{"compound": "cubic perovskite NaTaO3", "system": "+1.5% shear, axes [110] and [001]", "method": "PET-OMAD-S (machine-learned potential)", "elastic strain energy [meV atom⁻¹]": 0.627, "shear stress component [GPa]": 1.102}
{"compound": "WCl6", "space_group": "Im-3m", "system": "+1% biaxial strain in the (001) plane, other dimensions held", "method": "LDA", "elastic strain energy [meV atom⁻¹]": -0.324, "mean in-plane stress σ∥ (positive = tensile) [GPa]": 0.312}
{"compound": "TiSi2C3", "space_group": "I-4m2", "system": "ε_biax = +1% in the (001) plane", "method": "PBE", "elastic strain energy [meV atom⁻¹]": 2.326, "mean in-plane stress σ∥ (positive = tensile) [GPa]": 3.224}
{"compound": "TaZn2", "space_group": "Fd-3m", "system": "ε = +1% along [111], all other strain components zero", "method": "LDA (VWN)", "remark": "doubtful: it includes the strain energy of another functional's geometry", "elastic strain energy [meV atom⁻¹]": 11.52}
{"compound": "GeSi2O6", "space_group": "C2", "system": "ε_biax = +2.4% in the (001) plane, all other strains zero", "method": "SevenNet-l3i5 (machine-learned potential)", "elastic strain energy [meV atom⁻¹]": 3.699, "mean in-plane stress σ∥ (positive = tensile) [GPa]": 1.769}
{"compound": "BaSrSb4O12", "space_group": "P2/m", "system": "uniaxial strain ε = +2.25% along [100]", "method": "MACE-MPA-0 (machine-learned potential)", "elastic strain energy [meV atom⁻¹]": 3.858, "uniaxial stress (+ tensile, − compressive) [GPa]": 3.547}
{"compound": "Ga2TeSe", "space_group": "P-6m2", "system": "+1.6% uniaxial strain along [1-100]", "method": "PBE+D3(BJ)", "elastic strain energy [meV atom⁻¹]": 1.503, "uniaxial stress (+ tensile, − compressive) [GPa]": 1.125}
{"compound": "diamond (C)", "system": "ε = -1.5% along [110], all other strain components zero", "method": "r2SCAN+D3(BJ)", "elastic strain energy [meV atom⁻¹]": 4.950, "uniaxial stress (+ tensile, − compressive) [GPa]": -19.17}
{"compound": "SiO2", "space_group": "Fd-3m", "system": "uniaxial strain ε = +2.4% along [001]", "method": "Vashishta (force field)", "elastic strain energy [meV atom⁻¹]": 1.437, "uniaxial stress (+ tensile, − compressive) [GPa]": 1.118}
{"compound": "double perovskite La2CrFeO6", "space_group": "R-3", "system": "-1% uniaxial strain along [0001]", "method": "MACE-MPA-0 (machine-learned potential)", "remark": "not the ground state", "elastic strain energy [meV atom⁻¹]": 0.785, "uniaxial stress (+ tensile, − compressive) [GPa]": -2.017}
{"compound": "β-Sn-type InSb", "system": "ε_biax = +0.5% in the (001) plane", "method": "PET-OMAD-S (machine-learned potential)", "elastic strain energy [meV atom⁻¹]": 0.418, "mean in-plane stress σ∥ (positive = tensile) [GPa]": 0.495}
{"compound": "ordered Cd0.5Zn0.5O", "space_group": "P3m1", "system": "ε_biax = -1.5% in the (0001) plane, all other strains zero", "method": "PBEsol", "elastic strain energy [meV atom⁻¹]": 5.128, "mean in-plane stress σ∥ (positive = tensile) [GPa]": -3.772}